DFT results

## amorphous SiO2 of low density, one NO molecule, at one cell's lowest site, centred 3.03 Å from the nearest atom of the undisturbed glass, closest contact N to O 2.90 Å
rev-vdW-DF2 on r2SCAN+rVV10 geometries results
remark: not checked against measurements; the glass is a bond-switching model; the search can miss sites where the gas takes an electron or reacts
E_sol (vs. free gas, < 0 if bound): -0.24 eV

## monoclinic HfO₂ (P2₁/c, monoclinic), W_Hf-Si_Hf pair, charge -2, spin 1, about C1 symmetry, nucleus: O with 3 Hf at 2.04 to 2.15 Å, 2.76 Å from the atom with the most spin
HSE06 results
remark: may be spin-contaminated
isotropic ¹⁷O HFCC: -19.1 MHz
axial component of the ¹⁷O hyperfine tensor, (A∥ − A_iso)/2: -2.50 MHz
CQ(¹⁷O): 1.94 MHz
asymmetry of the EFG tensor: 0.39
Voronoi spin population of the atom: 0.054 electrons
s-projected spin magnetization within the atom's PAW sphere: 0.004 electrons